MS0 gives a silver dopant on a manganese site in Mn₃Al₉Si [P6₃/mmc, No. 194] (substitution level 1/6) a substitutional energy of 1.64 eV. DFT (PBEsol) gives a selenium dopant on a sulfur site in Y₆ZnTe₃S₂ [C2/m, No. 12] (substitution level 1/6) a substitutional energy of 0.49 eV. DFT (PBEsol) gives Pd substituting for Ag in Mg3La4Ag [P4/mmm] (1 in 4) a substitutional energy of -0.96 eV. DFT (PBEsol) predicts that Ba substituting for Rb in CsRbBr2F2 [I4mm] (1 in 5) has a substitutional energy of -2.59 eV. PET-OMat-S (machine-learned potential) predicts that a copper dopant on a nickel site in half-Heusler NiMnSb (substitution level 1/8) has a substitutional energy of 0.83 eV. vdW-DF2 gives a molybdenum dopant on a cadmium site in Cu₂CdGeTe₄ [I4̄2m, No. 121] (substitution level 1/5) (remark: doubtful: it includes the strain energy of another functional's geometry) a substitutional energy of 1.66 eV. MS-B86bl predicts that an yttrium dopant on a niobium site in cubic niobium-tin (substitution level 1/24) (remark: doubtful: it includes the strain energy of another functional's geometry) has a substitutional energy of 1.02 eV. HSE06 hybrid DFT gives I substituting for Se (site 1 of 3) in Mg2Cd3Se5 [I-4m2] (1 in 25) (remark: doubtful: it includes the strain energy of another functional's geometry) a substitutional energy of 1.50 eV. optB88-vdW predicts that a titanium dopant on a lutetium site in LuO₂ [C2/m, No. 12] (substitution level 1/8) (remark: doubtful: it includes the strain energy of another functional's geometry) has a substitutional energy of 1.92 eV. HSE06 hybrid DFT gives a gallium dopant on a tantalum site in tantalum diboride [P3̄m1, No. 164] (substitution level 1/18) (remark: doubtful: it includes the strain energy of another functional's geometry) a substitutional energy of 4.17 eV. PET-OMat-S (machine-learned potential) gives a platinum dopant on an aluminum site in manganese aluminum [P4/mmm, No. 123] (substitution level 1/16) a substitutional energy of -0.13 eV. SOGGA predicts that Hg substituting for Ga (site 4 of 5) in InGa5As3Sb3 [P1] (1 in 20) (remark: doubtful) has a substitutional energy of 0.85 eV. r2SCAN meta-GGA predicts that a carbon dopant on a nitrogen site (site 8 of 8) in Ta₂W₅MoN₈ [P1, No. 1] (substitution level 1/16) has a substitutional energy of -0.17 eV. HSE06 hybrid DFT predicts that a lutetium dopant on a scandium site (next to 8 Sc and 4 Zr) in MgSc₄Zr [P4/mmm, No. 123] (substitution level 1/16) has a substitutional energy of 0.11 eV. DFT-LDA gives a cadmium dopant on an indium site in LaNiIn [P31m, No. 157] (substitution level 1/9) (remark: doubtful: it includes the strain energy of another functional's geometry) a substitutional energy of 0.48 eV. PET-OMat-S (machine-learned potential) predicts that a strontium dopant on a potassium site in scheelite-type potassium perruthenate (substitution level 1/4) has a substitutional energy of -2.57 eV. DFT (PBEsol) gives Fe substituting for Al in MoSi2-type Au2Al [I4/mmm] (1 in 9) a substitutional energy of 1.40 eV. DFT (PBEsol) gives Bi substituting for Sb in Al2AsSb [R-3m] (1 in 13) a substitutional energy of 0.28 eV. r2SCAN+rVV10 predicts that an antimony dopant on a selenium site in MgPb₂S₂Se [P3m1, No. 156] (substitution level 1/4) has a substitutional energy of 2.71 eV. r2SCAN+D4 predicts that a tellurium dopant on a sulfur site (next to 2 Au) in LaAuS₂ [Pc, No. 7] (substitution level 1/16) has a substitutional energy of 1.01 eV. r2SCAN+D3(BJ) predicts that Hf substituting for La in Ba2LaRuO6 [P-1] (1 in 4) (remark: not the ground state; doubtful: it includes the strain energy of another functional's geometry) has a substitutional energy of -1.29 eV. SevenNet-0 (machine-learned potential) predicts that Pd substituting for Cu in Cu2GeTe3 [Cm] (1 in 10) has a substitutional energy of -0.41 eV. DFT (PBEsol) predicts that a cobalt dopant on a palladium site in CaPdSi [P2₁/c, No. 14] (substitution level 1/8) has a substitutional energy of 1.14 eV. rev-vdW-DF2 predicts that a platinum dopant on a tin site in ilmenite-type calcium stannate (substitution level 1/8) has a substitutional energy of 3.06 eV. r2SCAN meta-GGA predicts that S substituting for O (site 4 of 4) in Ba3Sr4O7 [Immm] (1 in 14) has a substitutional energy of 1.72 eV. mBEEF gives a tin dopant on a calcium site in CaMnF₆ [R3̄, No. 148] (substitution level 1/4) (remark: doubtful: it includes the strain energy of another functional's geometry) a substitutional energy of 4.46 eV. optB88-vdW gives a nickel dopant on a cobalt site in Heusler NbCo₂Al [Fm3̄m, No. 225] (substitution level 1/16) (remark: doubtful: it includes the strain energy of another functional's geometry) a substitutional energy of 0.22 eV. DFT (PBEsol) predicts that a tungsten dopant on a vanadium site (14-fold site) in V₂Ru₃Fe₃ [R3m, No. 160] (substitution level 1/8) has a substitutional energy of 0.67 eV. r2SCAN meta-GGA gives Sr substituting for Ba in BaMnCO3F2 [P63/m] (1 in 6) a substitutional energy of 0.47 eV. PET-MAD-S 1.6 (machine-learned potential) gives a cesium dopant on a barium site (site 1 of 2) in 4H-barium ruthenate (substitution level 1/8) a substitutional energy of 3.84 eV. r2SCAN+D3(BJ) predicts that a gallium dopant on a silicon site in silicon pyrophosphate [P2₁/c, No. 14] (substitution level 1/4) has a substitutional energy of 4.53 eV. PET-OMat-S (machine-learned potential) gives a scandium dopant on a niobium site in WC-type niobium nitride [P6̄m2, No. 187] (substitution level 1/18) a substitutional energy of -0.87 eV.